Simulation summary

formula	space group	case	theory	result
ZrMoGa	Imma, no. 74	-	r²SCAN	Zr 4d orbital occupancy per atom 2.9; Zr 4d-band center vs. E_F (occupied states) -1.76 eV; Mo 4d orbital occupancy per atom 5.3; Mo 4d-band center vs. E_F (occupied states) -2.21 eV; Ga 4s orbital occupancy per atom 1.0; Ga 4s-band center vs. E_F (occupied states) -7.17 eV
C2H7GdO8S	P-1, no. 2	155Gd Mössbauer resonance	r2SCAN+rVV10	Gd isomer shift relative to the SmPd3 source 0.62 mm/s; Gd quadrupole interaction eQV_zz 2.43 mm/s; electric field gradient (EFG) V_zz at gadolinium nuclei 5.53 ×10²¹ V/m²; η_Q(Gd) 0.48